First-principles data

When an O atom (bonded to 1 Ga and 2 Zn; 3.11 Å from the defect) at interstitial H (charge -1; as H on metal; nearest metals Ga at 1.7 Å, Zn at 1.7 Å, Zn at 2.7 Å, Ga at 3.3 Å and Ga at 3.3 Å) in amorphous-phase InGaZnO4 is calculated with LAK on r²SCAN geometries (remark: such values missed their lab check; a learned potential made the glass; usually not the lowest form at this charge; includes a lasting rearrangement of the glass), the nuclear quadrupole coupling constant C_Q of ¹⁷O is 4.91 MHz.